Simulation summary

| Formula | Symmetry | Case | Functional | Remark | Result |
|---|---|---|---|---|---|
| rock-salt MgO with 1 Hf on Mg sites and 1 Mg vacancy in a 16-formula-unit supercell | - | most stable configuration found, fully relaxed, I4/mmm symmetry, pseudocubic a ≤ b ≤ c | DFT (LDA) | the same calculation in PBEsol on the r2SCAN+rVV10 structure missed its lab check | optical dielectric constant ε_opt (E ∥ a) 3.26; ε_∞ (E ∥ b) 3.26; cc component of the high-frequency dielectric tensor ε_∞ 3.26 |
| β-Ga2O3 | C2/m | Sb on Ga's site, charge +1, spin 1/2, on the Ga site with 6 O at a mean 2.00 Å, about Cs symmetry, nucleus: Sb with 6 O at 2.05 to 2.17 Å, part of the defect and with the most spin | hybrid DFT (HSE06) | this charge is never the stable one | electric quadrupole coupling eQV_zz/h of the antimony-121 nucleus -52.9 MHz; asymmetry parameter η 0.57; spin density integrated over the atom's Voronoi cell 0.282 electrons; PAW-sphere s spin population of the atom 0.367 electrons; net p-electron spin within the atom's projector augmented-wave sphere -0.013 electrons; d-projected spin magnetization within the atom's PAW sphere -0.005 electrons |
| SiH2I2* → SiH2I* + I* on Si-terminated NiSi2(111) with 15.6 Si/nm² preadsorbed | - | lateral cell area: 1.15 nm² | r2SCAN+rVV10//rev-vdW-DF2 | the same calculation in rev-vdW-DF2 missed its lab check on clean surfaces' barriers | transition-state energy relative to the adsorbed reactant 0.41 eV; TS energy vs. gas-phase reactant -0.09 eV; change in transition-state energy from the clean surface, with both energies relative to the gas 0.14 eV |
| fluorinated monoclinic HfO2(001), with 7.6 bridging F per nm² | - | intact adsorbed EtOH, coverage 0.95 per nm² | r2SCAN on r2SCAN+rVV10 geometries | one of several forms of this termination; the surface is metastable, as it has a lower form | adsorbate-induced vacuum level shift relative to the adsorbate-free surface -0.75 eV |
| amorphous 2:1:2 indium-gallium-zinc oxide | - | In atom (bonded to 5 O; to 6 O without the defect; 2.73 Å from the defect) at an O vacancy (charge +2; the missing O was bonded to 2 In, 1 Ga and 1 Zn; nearest metals Ga at 1.6 Å, Zn at 1.9 Å, In at 2.5 Å, In at 2.7 Å and In at 3.3 Å) | DFT (r2SCAN) | not checked against measurements; a learned potential made the glass; includes a lasting rearrangement of the glass; without the cell's charged background, about 0.2 eV higher per unit of positive charge; with the core hole its sign may differ | In 1s BE shift (initial state only) vs. mean In BE of the defect-free film -0.02 eV; initial-state In 1s core-level shift (CLS) from the same atom's binding energy in the pristine structure 0.18 eV |
| gaseous Zn(SH) | - | name: (sulfanyl)zinc | binary-encounter-Bethe (BEB) theory on G0W0 levels//ωB97X-D3(BJ) | not checked against measurements | total EI cross section (70 eV) 7.93 Å²; total EI cross section (100 eV) 7.55 Å²; total EI cross section (200 eV) 6.05 Å²; total EI cross section (500 eV) 3.78 Å²; total EI cross section (1000 eV) 2.40 Å² |
| uncovered (111) face of platinum | - | C atom (in C6H18N3Ti; bonded to 3 H and N; one of 6 alike) of the adsorbed product of the step Ti(NMe2)4 → Ti(NMe2)3* + NMe2*, coverage = 0.94/nm2 | r2SCAN+rVV10 | the program warned about the relaxation's electronic state; the product may have lower forms | d_min(C–H) 1.09 Å; largest bonded C–H distance 1.10 Å; length of the C–N bond 1.47 Å; perpendicular height above the outermost heavy atom of the adsorbate-free substrate 2.9 Å |
| HNMe2 adsorbed on bare anatase TiO2(001) | - | molecularly adsorbed at 0.78 per nm² | RPBE-D3//r2SCAN+rVV10 | the real surface's reconstruction is left out; the surface is metastable, as it has a lower form; a bond of the surface opens | adsorption energy E_ads (negative = exothermic) -1.93 eV |
| decomposition of adsorbed Al(CH3CH(CH2)CH3)Cl2 to surface-bound Al(CH3CH(CH2)CH3)Cl and one Cl adatom on the Al-terminated (100) surface of NiAl | - | - | optB88-vdW//rev-vdW-DF2 | the same calculation in rev-vdW-DF2 missed its lab check | transition-state energy relative to the adsorbed reactant 0.22 eV; TS energy vs. gas-phase reactant -2.60 eV |
| Mg in place of one Si atom in the top plane of the Si-terminated C49-TiSi2(021) surface | - | axes a < c < b | RPBE on rescaled rev-vdW-DF2 geometries | the same calculation in rev-vdW-DF2 missed its lab check on pure metals; the real surface would probably be partly covered by its own adatoms; metastable, as the impurity lies lower away from the site | substitution energy of Mg for Si relative to bulk Mg and bulk Si 0.16 eV; E_seg (vs. equivalent site 5.4 Å deep, negative when this site is preferred) -1.11 eV |
| loss of one I atom from adsorbed MoI4 to the Mo(110) surface, leaving MoI3* and I*, at a silicon precoverage of 10.7 atoms per nm² | - | lateral cell area: 1.12 nm² | harmonic transition-state theory on rev-vdW-DF2 | this method missed its lab check on clean surfaces' barriers; may be too fast, as any rise to the separated fragments isn't counted | log10 of the reactive sticking coefficient at 300 °C 0.0 |
| amorphous In-Zn oxide (In:Zn = 5:1) | - | In atom (with a share of the trapped electrons; neighbours O at 2.11, 2.14, 2.19 and 2.27 Å; nearest metal In at 2.87 Å; 4.05 Å from the defect) at interstitial H (charge -1; as a hydroxyl; nearest metals Zn at 2.5 Å, Zn at 2.6 Å, In at 2.7 Å, In at 2.7 Å and In at 2.8 Å) | LAK ΔSCF on r2SCAN geometries | not checked against measurements; a learned potential made the glass; it may ionize in a larger cell; metals trap two of the electrons, and in HSE06 such forms are almost never as stable as charge +1; without the cell's charged background, about 0.2 eV higher per unit of positive charge | In 3d core-level binding energy shift relative to the In average in the defect-free film -0.55 eV |
| VSi2 | P6_222 | P hopping between interstitial positions, phosphorus kicking out lattice Si, top saddle of the three-dimensional diffusion network, P next to 5 Si and 5 V, host Si pushed off their sites | DFT (r2SCAN) | - | shortest phosphorus-silicon distance 2.23 Å; shortest phosphorus-vanadium distance 2.38 Å; off-centre distance of phosphorus from the closest ideal silicon site (vacated) 0.23 Å |
| nitrided SiO2 on Si0.75Ge0.25(110) pseudomorphically strained to Si | - | Si atom (bonded to 1 O at 1.62 Å, 1 N at 1.75 Å and 2 Si at 2.30 to 2.39 Å; 1.8 Å from the defect's centre; 0.8 Å into the Si0.75Ge0.25 from the interface) at an N dangling bond (backed by two Si) (charge 0; spin moment 1 μB; 0.2 Å into the Si0.75Ge0.25 from the interface) in a stack | r2SCAN ΔSCF on HSE06 geometries | atoms' shifts narrowly missed their lab check; one small model of the interface; the mean of any spin-split line; the defect has rebonded away from its first site; the frozen core made Si's shifts 12% too large in test molecules | ΔE_B(Si 2p) with respect to the mean E_B inside the Si0.75Ge0.25 without the defect 1.36 eV |
| Ge4Se3S | P-1 | Te at the Se position (Te_Se), ordered alloy, 2i site, 3 Ge neighbors at 2.56 Å on average, most favorable growth conditions for the defect, Δμ_Te = -0.13 eV, Δμ_Se = -0.48 eV relative to the elements | r2SCAN+rVV10 with HSE06 band edges | not checked against measurements | formation energy (charge 0, Fermi level at VBM) 0.21 eV; defect formation enthalpy with the Fermi energy at midgap 0.21 eV |
| CH2C(O)CHCCH* → CH2C(O)CHCC* + H* on Al/Ru-terminated RuAl(110) | - | - | rev-vdW-DF2 | - | carbon-hydrogen distance in the activated complex (bond being broken) 1.54 Å; TS imaginary mode frequency with a frozen slab (absolute value) 860 cm^-1; total net Bader charge of the adsorbed species in the TS geometry -1.94 e; ZPE difference between transition state and initial state -0.13 eV |